Within r²SCAN, a neutral Pt vacancy (12-fold site) in YPt3P in Pm (30-atom cell, from the pure elements) is found to have an energy of formation of 1.7 eV.

A neutral O interstitial (O<sub>i</sub>) in double perovskite NbAlCa<sub>2</sub>O<sub>6</sub> (40-atom supercell, referenced to the pure elements) was studied in HSE06 (remark: doubtful: it includes the strain energy of another functional's geometry), where its energy of formation equals 1.9 eV.

A neutral H interstitial in Pd14AuBi in P4/mmm (32-atom cell, from the pure elements) was studied in HSE06 (remark: doubtful: it includes the strain energy of another functional's geometry), where its energy of formation equals -0.4 eV.

Within HSE06, a neutral Ge interstitial (Ge<sub>i</sub>) in skutterudite Pt<sub>4</sub>LaGe<sub>12</sub> (34-atom supercell, referenced to the pure elements) (remark: doubtful: it includes the strain energy of another functional's geometry) is found to have an energy of formation of 1.0 eV.

A neutral Ti-on-W antisite in Ti2W in I4/mmm (27-atom cell, Ti-rich) was studied in PET-MAD-S 1.6 (machine-learned potential), where its energy of formation equals 0.4 eV.

Within r²SCAN, a neutral Ge-on-Mg antisite in YbMgGe in Pnma (24-atom cell, from the pure elements) is found to have an energy of formation of 0.8 eV.

Within r²SCAN, a neutral Si vacancy (VSi) (site 3 of 3) in Si<sub>3</sub>CSn<sub>2</sub> in Cm, monoclinic (36-atom supercell, referenced to the pure elements) is found to have an energy of formation of 3.0 eV.

A neutral Sb interstitial (Sb<sub>i</sub>) in ordered LaP<sub>0.2</sub>Sb<sub>0.8</sub> in I4/mmm, tetragonal (30-atom supercell, referenced to the pure elements) was studied in PBEsol, where its energy of formation equals 2.7 eV.

Within r²SCAN+SOC, neutral interstitial N (N<sub>i</sub>) in Y-Cu-Al compound YCu<sub>3</sub>Al<sub>2</sub> in P6/mmm, hexagonal (36-atom supercell, referenced to the pure elements) (remark: doubtful: it includes the strain energy of another functional's geometry) is found to have an energy of formation of -0.8 eV.

Within r²SCAN, a neutral Al vacancy (VAl) (site 4 of 5) in gallium aluminum antimonide (Ga<sub>2</sub>Al<sub>5</sub>Sb<sub>7</sub>) in R3m, rhombohedral (42-atom supercell, referenced to the pure elements) (remark: doubtful) is found to have an energy of formation of 2.9 eV.

Within HSE06, a neutral K vacancy (VK) in potassium indium oxide (KInO<sub>2</sub>) in R-3m, rhombohedral (28-atom supercell, referenced to the pure elements) (remark: doubtful: it includes the strain energy of another functional's geometry) is found to have an energy of formation of 3.9 eV.

Within r²SCAN+D3(BJ)-ATM, a neutral Li vacancy (VLi) in rubidium lithium aluminum hydride (Rb<sub>2</sub>LiAlH<sub>6</sub>) in P-3m1, trigonal (60-atom supercell, referenced to the pure elements) (remark: doubtful: it includes the strain energy of another functional's geometry) is found to have an energy of formation of 3.2 eV.